Computed values

According to CCSD(T)//ωB97X-D3(BJ), the gas-phase dissociative electron attachment e⁻ + Si(NH2)(OMe)3 → Si(OMe)3 + NH2⁻ (remark: not checked against measurements) has a thermochemical threshold Eth(0 K) of 4.24 eV.
According to CCSD(T)//ωB97X-D3(BJ), electron-impact ion-pair formation from gas-phase Ir(allyl)(CO)2 giving Ir(CO)2⁻ and allyl⁺, with the electron scattered (remark: not checked against measurements) has a thermochemical threshold Eth(0 K) of 9.47 eV.
At the CCSD(T)//ωB97X-D3(BJ) level, the gas-phase ion-pair formation e⁻ + RhCp(OH2) → RhCp⁻ + H2O⁺ + e⁻ (remark: not checked against measurements) shows a thermochemical threshold Eth(0 K) of 12.42 eV.
According to CCSD(T)//ωB97X-D3(BJ), the gas-phase dissociative electron attachment e⁻ + LaEt2(NH2) → LaEt2⁻ (rearranged) + NH2 (remark: not checked against measurements) has a thermochemical threshold Eth(0 K) of 3.27 eV.
At the CCSD(T)//ωB97X-D3(BJ) level, dissociative ionization of gaseous Y(NCO)3 by electron impact to give Y(NCO)2 + NCO⁺ + 2 e⁻ (remark: not checked against measurements) shows a thermochemical threshold Eth(0 K) of 17.03 eV.
At the CCSD(T)//ωB97X-D3(BJ) level, the process e⁻ + WOCl4(OH2) → WOCl4⁻ + H2O (DEA, gas phase) (remark: not checked against measurements; some of this molecule's thresholds have a large triples correction) shows a thermochemical threshold Eth(0 K) of -3.10 eV.
At the PBE0-D3(BJ)//ωB97X-D3(BJ) level, the gas-phase dissociative electron attachment e⁻ + W(CO)4(thf) → W(CO)3(thf)⁻ + CO (thf: tetrahydrofuran) (remark: not checked against measurements) shows a thermochemical threshold Eth(0 K) of 1.11 eV.
According to ωB97M-V//ωB97X-D3(BJ), the gas-phase dissociative ionization e⁻ + Ta(NtBu)(NMe2) → Ta(NtBu) + NMe2⁺ (rearranged) + 2 e⁻ (remark: not checked against measurements) has a thermochemical threshold Eth(0 K) of 9.42 eV.
At the CCSD(T)//ωB97X-D3(BJ) level, the gas-phase dissociative electron attachment e⁻ + IrMe(CO)3 → IrMe(CO)2⁻ + CO (remark: not checked against measurements) shows a thermochemical threshold Eth(0 K) of 0.10 eV.
According to CCSD(T)//ωB97X-D3(BJ), the gas-phase dissociative ionization e⁻ + S(NHMe)(NEtMe) → S(NHMe) + NEtMe⁺ (rearranged) + 2 e⁻ (remark: not checked against measurements) has a thermochemical threshold Eth(0 K) of 7.38 eV.
According to ωB97M-V//ωB97X-D3(BJ), the gas-phase dissociative ionization e⁻ + Ti(NHtBu)(OMe)3 → Ti(NHtBu)(OMe)2 + OCH3⁺ (rearranged) + 2 e⁻ (remark: not checked against measurements) has a thermochemical threshold Eth(0 K) of 11.08 eV.
At the PBE0-D3(BJ)//ωB97X-D3(BJ) level, the gas-phase dissociative ionization e⁻ + Co(MeCp)(chd) → Co(chd)⁺ + MeCp + 2 e⁻ (chd: 1,3-cyclohexadiene) (remark: not checked against measurements) shows a thermochemical threshold Eth(0 K) of 9.77 eV.
At the CCSD(T)//ωB97X-D3(BJ) level, the gas-phase dissociative electron attachment e⁻ + YCl2(NHtBu) → YCl2⁻ + NHtBu (remark: not checked against measurements) shows a thermochemical threshold Eth(0 K) of 2.55 eV.
According to CCSD(T)//ωB97X-D3(BJ), the gas-phase dissociative ionization e⁻ + Ta(NEt)Br3 → Ta(NEt)Br2⁺ + Br + 2 e⁻ (remark: not checked against measurements) has a thermochemical threshold Eth(0 K) of 11.84 eV.
According to r²SCAN-D4//ωB97X-D3(BJ), the gas-phase dissociative electron attachment e⁻ + Cu(acac)(PMe3) → Cu(PMe3)⁻ (as loosely held pieces) + acac (acac: acetylacetonato) (remark: not checked against measurements) has a thermochemical threshold Eth(0 K) of 4.02 eV.
According to ωB97M-V//ωB97X-D3(BJ), the gas-phase dissociative electron attachment e⁻ + Ti(OMe)4(NHMe2) → Ti(OMe)3(NHMe2) + OCH3⁻ (remark: not checked against measurements) has a thermochemical threshold Eth(0 K) of 2.23 eV.
At the CCSD(T)//ωB97X-D3(BJ) level, the electron-attachment-induced fragmentation of vapor-phase TiF4(AsH3) into TiF3(AsH3)⁻ and neutral F (remark: not checked against measurements; some of this molecule's thresholds have a large triples correction; spin-contaminated) shows a thermochemical threshold Eth(0 K) of 4.79 eV.
At the PBE0-D3(BJ)//ωB97X-D3(BJ) level, the gas-phase dissociative electron attachment e⁻ + WO2(OtBu)2 → WO(OtBu)2 + O⁻ (remark: not checked against measurements) shows a thermochemical threshold Eth(0 K) of 5.58 eV.
At the ωB97M-V//ωB97X-D3(BJ) level, the gas-phase dissociative electron attachment e⁻ + ScPhCl2 → ScPhCl⁻ (rearranged) + Cl (remark: not checked against measurements; spin-contaminated) shows a thermochemical threshold Eth(0 K) of 4.18 eV.
At the r²SCAN-D4//ωB97X-D3(BJ) level, the gas-phase dissociative ionization e⁻ + Ti(OMe)4(SMe2) → Ti(OMe)3(SMe2)⁺ + OCH3 + 2 e⁻ (remark: not checked against measurements) shows a thermochemical threshold Eth(0 K) of 8.70 eV.
According to r²SCAN-D4//ωB97X-D3(BJ), the gas-phase dissociative ionization e⁻ + MgCp(NEt2) → Mg(NEt2) + Cp⁺ + 2 e⁻ (remark: not checked against measurements) has a thermochemical threshold Eth(0 K) of 11.66 eV.
At the B2GP-PLYP-D3(BJ)//ωB97X-D3(BJ) level, the gas-phase ion-pair formation e⁻ + W(NMe2) → W⁻ + NMe2⁺ (rearranged) + e⁻ (remark: not checked against measurements) shows a thermochemical threshold Eth(0 K) of 8.49 eV.
According to ωB97M-V//ωB97X-D3(BJ), the gas-phase ion-pair formation e⁻ + PtCl2(PMe3) → PtCl2⁻ + PMe3⁺ + e⁻ (remark: not checked against measurements) has a thermochemical threshold Eth(0 K) of 7.20 eV.
At the r²SCAN-D4//ωB97X-D3(BJ) level, the gas-phase dissociative ionization e⁻ + NiMe2(cod) → NiMe(cod)⁺ + CH3 + 2 e⁻ (cod: 1,5-cyclooctadiene) (remark: not checked against measurements; a ground state's spin is unsure) shows a thermochemical threshold Eth(0 K) of 8.16 eV.
According to ωB97M-V//ωB97X-D3(BJ), the gas-phase dissociative ionization e⁻ + LaCl3(thf) → LaCl2(thf)⁺ + Cl + 2 e⁻ (thf: tetrahydrofuran) (remark: not checked against measurements) has a thermochemical threshold Eth(0 K) of 10.51 eV.
At the B2GP-PLYP-D3(BJ)//ωB97X-D3(BJ) level, the gas-phase dissociative ionization e⁻ + SiCl(NMe2)2 → SiCl(NMe2) + NMe2⁺ (rearranged) + 2 e⁻ (remark: not checked against measurements) shows a thermochemical threshold Eth(0 K) of 7.70 eV.
According to r²SCAN-D4//ωB97X-D3(BJ), the gas-phase dissociative electron attachment e⁻ + ZrF4(PH3) → ZrF3(PH3)⁻ (as loosely held pieces) + F (remark: not checked against measurements; another form is lower in this method) has a thermochemical threshold Eth(0 K) of 6.12 eV.
According to PBE0-D3(BJ)//ωB97X-D3(BJ), the gas-phase ion-pair formation e⁻ + SeH(NEt2) → Se(NEt2)⁺ + H⁻ + e⁻ (remark: not checked against measurements) has a thermochemical threshold Eth(0 K) of 9.54 eV.
According to r²SCAN-D4//ωB97X-D3(BJ), the gas-phase dissociative electron attachment e⁻ + MgCp(NHtBu) → Mg(NHtBu) + Cp⁻ (remark: not checked against measurements) has a thermochemical threshold Eth(0 K) of 1.75 eV.
According to PBE0-D3(BJ)//ωB97X-D3(BJ), the gas-phase dissociative electron attachment e⁻ + V(SiMe3)Cl3 → VCl3 + SiMe3⁻ (remark: not checked against measurements) has a thermochemical threshold Eth(0 K) of 0.92 eV.
According to r²SCAN-D4//ωB97X-D3(BJ), the gas-phase dissociative ionization e⁻ + VCl3(NHtBu) → VCl2(NHtBu)⁺ + Cl + 2 e⁻ (remark: not checked against measurements) has a thermochemical threshold Eth(0 K) of 11.26 eV.
According to CCSD(T)//ωB97X-D3(BJ), dissociative ionization of gaseous SnF4(CO) by electron impact to give SnF4 + CO⁺ + 2 e⁻ (remark: not checked against measurements) has a thermochemical threshold Eth(0 K) of 14.22 eV.